Calculated properties

compound; symmetry; system; method; remark; result
orthorhombic Sc2ZrPt3; Immm, no. 71; -; GGA-PBEsol; -; "density of states within about 0.2 eV of the Fermi level 0.522 states/eV per atom; shear modulus (Hill average) 47.42 GPa; Young's modulus (Hill average) 128.9 GPa; Poisson's ratio (Hill average) 0.359; longitudinal speed of sound in a polycrystal 4.321 km/s; transverse speed of sound in a polycrystal 2.027 km/s"
monoclinic Pb5C2Ge3; Cm, no. 8; -; optB86b-vdW; -; density of states within about 0.2 eV of the Fermi level 0.164 states/eV per atom
trigonal HgZn7Te8; P3m1, no. 156; -; HSE; -; calculated band gap 1.4 eV
Gd3GaO; Pm-3m; -3.6% uniaxial strain along [001]; GGA-PBEsol; not the ground state; "density of states within about 0.2 eV of the Fermi level 0.963 states/eV per atom; spin polarisation near the Fermi level -47.47 %; largest spin moment on one atom 6.901 μB; energy relative to the unstrained cell 14.63 meV/atom; uniaxial stress, positive in tension -6.554 GPa"
trigonal PbMg3SeTe3; P3m1, no. 156; -; PET-MAD-S 1.6 (machine-learned potential); -; volume 35 Å³ per atom
hexagonal Pb4Ta2O9; P6_3/m, no. 176; -; HSE; -; lowest optical phonon at the zone centre (negative if imaginary) -41.53 cm⁻¹
TiAl3-type Pd3In; I4/mmm; +2% biaxial strain in the (110) plane, other dimensions held; PET-OMAD-S (machine-learned potential); -; lowest optical phonon at the zone centre (negative if imaginary) 119.6 cm⁻¹
hexagonal ZrAgSn; P6_3mc, no. 186; -; LAK; -; energy of formation -0.2 eV per atom